Computed values

| Crystal | Space group | System | Theory | Remark | Result |
|---|---|---|---|---|---|
| cubic diindium trioxide | - | Na-on-In substitution (NaIn), on In bonded to 6 O at 2.19 Å on average, magnetization 1 μB per cell at charge +1 and 0 μB per cell at charge 0 | DFT (r2SCAN) | the same atoms are lower as another defect; the host also self-traps holes; such energies were too low in their lab check | vertical absorption energy for exciting a valence band electron to the defect at charge +1 1.59 eV |
| diamond cubic Si | Fd-3m | Ge on Si's site next to interstitial N, net spin 1 μB at charge 0 and 0 μB at charge -1, in a metastable form at charge -1 | DD-r²SCAN | such values missed their lab check | Franck-Condon photoionization energy for electron release from charge -1 0.33 eV; Eem for hole capture at q = -1 (vertical, if radiative) 0.82 eV |
| ordered Hf0.5Zr0.5O2 | Pc | W–H complex (W_Hf–H_i), total spin moment of 2 μB in the -1 charge state and 1 μB in the -2 charge state, with a metastable structure in the -1 charge state | hybrid DFT (HSE06) | such energies were too low in their lab check | Franck-Condon photoionization energy for electron release from charge -2 2.29 eV |
| monoclinic zirconium(IV) oxide | - | Ba-on-Zr substitution (BaZr), net magnetization 2 μB (q = +2), 1 μB (q = +1) | hybrid DFT (HSE06) | the same atoms are lower as another defect; the host also self-traps holes; such energies were too low in their lab check | vertical absorption energy for exciting a valence band electron to the defect at charge +2 2.01 eV |
| β-gallium sesquioxide | - | N–H complex (N_O–H_i), O site with Ga coordination number 3 and average bond distance 1.87 Å, supercell moment 1 μB for charge +1, 0 μB for charge 0, metastable atomic arrangement for charge +1 | hybrid DFT (HSE06) | one charge is never the lowest (negative U); the host also self-traps holes; such energies were too low in their lab check | vertical absorption energy for exciting a valence band electron to the defect at charge +1 1.99 eV |
| monoclinic hafnium(IV) oxide | - | W–H complex (W_Hf–H_i), total spin moment of 2 μB in the -1 charge state and 1 μB in the -2 charge state, with a metastable structure in the -1 charge state | DD-r²SCAN | such values missed their lab check | Franck-Condon photoionization energy for electron release from charge -2 2.76 eV |
| hexagonal lanthanum sesquioxide | P-3m1 | Co-on-La substitution (CoLa), total spin moment of 3 μB in the -1 charge state and 2 μB in the -2 charge state, with a metastable structure in the -2 charge state | hybrid DFT (HSE06) | it has rearranged away from the named sites; such energies were too low in their lab check | Franck-Condon photoionization energy for electron release from charge -2 2.70 eV |
| 2H-aluminium nitride | - | As-on-Al substitution (AsAl), net magnetization 0 μB (q = 0), 1 μB (q = -1) | HISS | one charge is never the lowest (negative U); such values missed their lab check | Franck-Condon photoionization energy for electron release from charge -1 3.23 eV; Eem for hole capture at q = -1 (vertical, if radiative) 3.39 eV |